With DFT-PBE, we obtain for ScAlN2 (P3m1, trigonal) (at 9 GPa) a lowest optical phonon frequency at Γ (imaginary shown as negative) of 207.6 cm⁻¹ and a one-third of the trace of the high-frequency dielectric tensor of 5.854. Calculations on AlSb (F-43m) (-0.8% uniaxial strain along [110]) with PBE+D3(BJ) yield a lowest optical phonon frequency at Γ (imaginary shown as negative) of 317.8 cm⁻¹.